DFT results

With r2SCAN+rVV10, we obtain for a shorted capacitor of wurtzite AlN (0001) between Pt(111) electrodes (8 cation planes thick, fcc Pt strained to fit the film, single domain, with 1/3 F added for each outermost cation at its top interface, polarized away from the top interface, at the interface that the polarization points away from) (remark: not checked against measurements; an interface reacted) a height of the first electrode layer above the film's outermost cations of 3.27 Å, a vertical buckling in the electrode's terminating layer at the interface of 0.93 Å, a Bader charge per unit area of the electrode half nearer the interface of 2.39 e/nm², a mean Bader charge q_Bader of the film's outermost F of -0.96 e, a mean Bader charge q_Bader of the film's outermost N of -1.73 e and a signed distance from the film's outermost cation plane to its outermost fluorine atom (outward positive) of 0.24 Å.

Calculations on a shorted capacitor of wurtzite Al0.67Sc0.33N (0001) between Ti-ended TiN(111) electrodes (8 cation planes thick, ordered alloy with zigzag chains of the rarer cation, rock-salt TiN strained to fit the film, abrupt single-domain model, with W in place of the metal of the electrode's first plane at its top interface, polarized toward the top interface, at the interface that the polarization points toward) with r2SCAN+rVV10 (remark: not checked against measurements; the electrode is strained by up to 5.6%; an electrode reconstructed) yield a height of the first electrode layer above the film's outermost cations of 2.61 Å, a vertical buckling in the electrode's terminating layer at the interface of 0.17 Å, a Bader charge per unit area of the electrode half nearer the interface of -3.78 e/nm², a mean Bader charge q_Bader of the film's outermost N of -2.21 e and a signed distance from the film's outermost cation plane to its outermost nitrogen atom (outward positive) of -0.51 Å.

Calculations on a shorted TiN/KNbO₃/TiN ferroelectric capacitor (tetragonal P4mm film, all layers (001)-oriented) (16 cation planes thick, ending in NbO2 below and KO above, rock-salt TiN strained to fit the film, started as one domain, polarized away from the top interface, at the interface that the polarization points toward) with r2SCAN+rVV10 (remark: not checked against measurements; the electrode is strained by up to 6.0%) yield a height of the first electrode layer above the film's outermost cations of 2.15 Å, a vertical buckling in the electrode's terminating layer at the interface of 0.20 Å, a Bader charge per unit area of the electrode half nearer the interface of 2.28 e/nm², a mean Bader charge q_Bader of the film's outermost O of -1.27 e and a signed distance from the film's outermost cation plane to its outermost oxygen atom (outward positive) of 0.00 Å.

Calculations on a shorted metal/Al₀.₆₇Sc₀.₃₃N/metal structure ((0001)-oriented wurtzite film, Ru(0001) electrodes) (8 cation planes thick, ordered alloy with zigzag chains of the rarer cation, hcp Ru strained to fit the film, abrupt single-domain model, with 1 N added for each outermost cation at its top interface, polarized toward the top interface, at the interface that the polarization points toward) with r2SCAN+rVV10 (remark: not checked against measurements) yield a height of the first electrode layer above the film's outermost cations of 3.20 Å, a vertical buckling in the electrode's terminating layer at the interface of 0.31 Å, a Bader charge per unit area of the electrode half nearer the interface of 6.60 e/nm², a mean Bader charge q_Bader of the film's outermost N of -1.66 e and a signed distance from the film's outermost cation plane to its outermost nitrogen atom (outward positive) of 2.03 Å.

Calculations on a shorted capacitor of tetragonal (P4mm) PbTiO3 (001) on SrO-ended SrRuO3(001) and under Ir(001) (17 cation planes thick, ending in TiO2, cubic perovskite SrRuO3 and fcc Ir strained to fit the film, abrupt single-domain model, polarized away from the top interface, reached by spontaneous reversal from the opposite polarity, at the interface that the polarization points away from) with r2SCAN+rVV10 (remark: not checked against measurements; the film reconstructed here) yield a height of the first electrode layer above the film's outermost cations of 2.27 Å, a vertical buckling in the electrode's terminating layer at the interface of 0.00 Å, a Bader charge per unit area of the electrode half nearer the interface of 1.75 e/nm², a mean Bader charge q_Bader of the film's outermost O of -1.11 e and a signed distance from the film's outermost cation plane to its outermost oxygen atom (outward positive) of 0.23 Å.